First-principles data

r²SCAN+rVV10 gives the band of the Si-O stretch of O bonded to Hf and Si (mixed with the Hf-O stretch of O bonded to Hf and Si; one mode per cell) at the reacting site after the step O-HfI3* + H2O → O-HfI2(OH)* + HI (earlier: HfI4 binds at O-H and loses I as HI) on α-cristobalite SiO2(101) slab bearing 4.9 single silanols (≡Si-OH) per square nanometer of surface (supercell cross-section 1.6 nm²) (remark: the product may have lower forms) a ⟨d⟩ of the stretching bonds of 1.622 Å, a longitudinal Cartesian force constant between the bonded atoms of 23.4 eV/Å² and a contrib. of named motion to band of 54 %.